Computed values

DFT (r2SCAN) run on CaPd2SiP (I4mm) finished: E_f = -0.91 eV/atom
hybrid DFT (HSE06) run on Cu3SbTe4 (I-42m) (remark: doubtful: it includes the strain energy of another functional's geometry) finished: E_f = -0.16 eV/atom